Calculated properties

PBEsol+U predicts that a sheet of CuF2 (biaxial in-plane strain ε = +2.4%) has an ionisation energy of 8.73 eV.

DFT (PBEsol) gives a sheet of Bi5SbSeTe8 (+0.75% uniaxial strain along a shortest lattice vector) an ionisation energy of 5.30 eV.

HSE06@PBE predicts that a sheet of ordered In0.5Ga0.5Te (remark: doubtful) has an ionisation energy of 5.71 eV.

r2SCAN meta-GGA gives a sheet of ZrNCl (+1.5% uniaxial strain in its plane, at right angles to a shortest lattice vector) an ionisation energy of 6.97 eV.

r2SCAN meta-GGA gives a sheet of MoSeTe (+2.4% biaxial strain in its plane) an ionisation energy of 5.34 eV.

DFT (PBEsol) predicts that a sheet of PtSSe (remark: doubtful) has an ionisation energy of 6.33 eV.

DFT (PBEsol) gives a sheet of SnGeSSe (+1% uniaxial strain along the shortest lattice vector) an ionisation energy of 4.68 eV.

HSE06 hybrid DFT gives a sheet of WTeSe an ionisation energy of 5.18 eV.